Computed values

formula, space group, case, functional, remark, result
ZrTiO4, P2/c, -, "Meep, on r²SCAN with the gap of HSE06", -, wire-grid extinction ratio at 193 nm 40.6 dB; wire-grid transmittance at 193 nm 19 %
rhombohedral bismuth antimonide, R3m, -, "Meep, on r²SCAN", -, wire-grid extinction ratio at 193 nm 6.7 dB; wire-grid transmittance at 193 nm 21 %
monoclinic AuO, P2_1/c, "gap: HSE06, wavelength: 193, period: 100, width: 30, height: 150", an index that was given by hand, with an index that was given by hand, wire-grid extinction ratio at 193 nm 59.5 dB; wire-grid transmittance at 193 nm 28 %; film's refractive index n at 193 nm 2.21; film's extinction coefficient k at 193 nm 1.18
zinc-blende cobalt mononitride, -, -, "Meep, on r²SCAN+rVV10", -, wire-grid extinction ratio at 193 nm 11.0 dB; wire-grid transmittance at 193 nm 23 %
tetragonal silicon diselenide, I-4, "gap: HSE06, wavelength: 193, period: 100, width: 30, height: 150", "Meep, on r²SCAN with the gap of HSE06", -, wire-grid extinction ratio at 193 nm 44.8 dB; wire-grid transmittance at 193 nm 27 %
yttrium aluminum garnet (YAG), -, -, "Meep, on r²SCAN with the gap of HSE06", -, wire-grid extinction ratio at 193 nm 0.0 dB; wire-grid transmittance at 193 nm 96 %
tetragonal sodium tetraselenophosphate, P-42_1c, -, "Meep, on r²SCAN+rVV10 with the gap of HSE06", -, wire-grid extinction ratio at 193 nm 28.8 dB; wire-grid transmittance at 193 nm 30 %
hexagonal SrZnOSe, P6_3mc, -, "Meep, on r²SCAN with the gap of HSE06", -, wire-grid extinction ratio at 193 nm 36.3 dB; wire-grid transmittance at 193 nm 24 %
monoclinic Pd12O6BrCl11, C2, "gap: HSE06, wavelength: 193, period: 100, width: 30, height: 150", "Meep, on r²SCAN with the gap of HSE06", -, wire-grid extinction ratio at 193 nm 46.3 dB; wire-grid transmittance at 193 nm 28 %
rhombohedral ordered Sn0.75Ge0.25Te, R3m, -, "Meep, on r²SCAN+rVV10 with the gap of HSE06", -, wire-grid extinction ratio at 193 nm 11.7 dB; wire-grid transmittance at 193 nm 26 %
SrBi2O4, Pbam, -, "Meep, on r²SCAN+rVV10 with the gap of HSE06", -, wire-grid extinction ratio at 193 nm 51.3 dB; wire-grid transmittance at 193 nm 28 %
triclinic As2O2S, P1, -, "Meep, on r²SCAN+rVV10 with the gap of HSE06", -, wire-grid extinction ratio at 193 nm 48.7 dB; wire-grid transmittance at 193 nm 27 %